DFT results

compound; space group; theory; energy gain of the most stable spin configuration, collinear or otherwise, over ferromagnetic alignment [meV per magnetic atom]
L12 Mn₃Ge; -; r²SCAN; 239
manganese boride (Mn₃B); Cmcm; r²SCAN; 215